First-principles data

- Sn<sub>2</sub>NaCsO<sub>3</sub> in C2: MACE-MPA-0 (machine-learned potential) formation energy -1.49 eV/atom
- Zn<sub>2</sub>Hg<sub>2</sub>CdSe<sub>5</sub> in R3m: DFT (LDA) formation energy -0.42 eV/atom